First-principles data

amorphous InGaZnO4 with a low mass density of 4.75 g cm⁻³, O atom (bonded to 1 In and 2 Zn; 3.29 Å from the defect) at interstitial H (charge -1; as H on metal; nearest metals In at 1.7 Å, Zn at 2.8 Å, Ga at 3.6 Å and Ga at 3.8 Å) by HSE06 on r2SCAN geometries (remark: such values missed their lab check; a learned potential made the glass; usually not the lowest form at this charge) → C_Q (e²qQ/h) of ¹⁷O 4.74 MHz